1. Hf4InGa (space group Cmmm), +1.2% uniaxial strain along [010]: PET-OMat-S (machine-learned potential) energy relative to the unstrained cell 0.525 meV/atom, uniaxial stress, positive in tension 0.638 GPa
2. Hg4SSe2Te (space group R3m), -0.75% biaxial strain in the (10-10) plane: GGA-PBEsol energy relative to the unstrained cell 0.574 meV/atom, mean in-plane stress, positive in tension -0.439 GPa
3. In4PbGe3Te4 (space group Pm), +1.5% biaxial strain in the (001) plane: r2SCAN+D3(BJ) energy relative to the unstrained cell 3.296 meV/atom, mean in-plane stress, positive in tension 1.065 GPa
4. CaSn4Se5 (space group R-3m), +3.6% shear strain between [0001] and [11-20]: PET-OMAD-S (machine-learned potential) energy relative to the unstrained cell 4.741 meV/atom, shear stress 1.602 GPa
5. In5AlP5Sb (space group Pmm2), +1% uniaxial strain along [100]: GGA-PBEsol energy relative to the unstrained cell 0.679 meV/atom, uniaxial stress, positive in tension 0.844 GPa
6. GeAs2Te4 (space group R-3m), +1% biaxial strain in the (0001) plane: r2SCAN+rVV10 energy relative to the unstrained cell 1.618 meV/atom, mean in-plane stress, positive in tension 0.939 GPa
7. KBaP (space group F-43m), -2.4% biaxial strain in the (110) plane: DFT-LDA energy relative to the unstrained cell 5.973 meV/atom, mean in-plane stress, positive in tension -1.186 GPa
8. moganite (SiO2) (space group C2/c), +0.8% biaxial strain in the (010) plane: non-SCC DFTB (tight binding) energy relative to the unstrained cell 0.286 meV/atom, mean in-plane stress, positive in tension 0.436 GPa
9. zincblende InP, +2.25% shear strain between [001] and [110]: Vashishta (force field) energy relative to the unstrained cell 1.479 meV/atom, shear stress 0.833 GPa
10. VMnIrRh (space group Pmmm), +1.5% biaxial strain in the (001) plane: PET-OMat-S (machine-learned potential) energy relative to the unstrained cell 6.246 meV/atom, mean in-plane stress, positive in tension 4.864 GPa
11. Ca2Ti2SnO8 (space group C2/m), +3% uniaxial strain along [001], other dimensions held: MACE-MPA-0+D3(BJ) (machine-learned potential) energy relative to the unstrained cell 8.399 meV/atom, uniaxial stress, positive in tension 6.740 GPa
12. elpasolite Cs2NaYBr6 (space group Fm-3m), +1.6% biaxial strain in the (001) plane, other dimensions held: PET-OMat-S (machine-learned potential) energy relative to the unstrained cell 2.031 meV/atom, mean in-plane stress, positive in tension 0.501 GPa
13. Pd5Cu (space group Cmmm), +0.75% biaxial strain in the (001) plane: MEAM (force field) energy relative to the unstrained cell 0.627 meV/atom, mean in-plane stress, positive in tension 0.934 GPa
14. Co3Pt (space group I4/mmm), -1.5% uniaxial strain along [001]: MEAM (force field) energy relative to the unstrained cell 1.353 meV/atom, uniaxial stress, positive in tension -2.282 GPa
15. Cd5Zn2Se2Te5 (space group R3m), +0.8% uniaxial strain along [0001]: r²SCAN energy relative to the unstrained cell 0.338 meV/atom, uniaxial stress, positive in tension 0.506 GPa
16. Ga3NAs2 (space group I-4m2), -0.8% biaxial strain in the (001) plane: PET-OMat-S+D3(BJ) (machine-learned potential) energy relative to the unstrained cell 1.063 meV/atom, mean in-plane stress, positive in tension -1.131 GPa